rev-vdW-DF2 gives Al(CH3)3 adsorbed on Al/Ni-terminated NiAl(110) precovered with 1.2 iPr-dad per nm² (1.64 nm² cell, iPr-dad: 1,4-diisopropyl-1,4-diazabutadiene) a minimum adsorbate–surface Al–Ni distance of 2.69 angstrom, a shortest aluminum-aluminum bond from adsorbate to surface of 3.12 angstrom and a length of the longest Al-C bond within the adsorbed species of 2.02 angstrom.